Simulation summary

germanium, P_Ge-B_Ge pair, at the measured lattice, charge 0, C3v symmetry by PBEsol => bond length r(B–P) at the defect centre (64-site cell, one-point Brillouin-zone sampling) 2.057 Å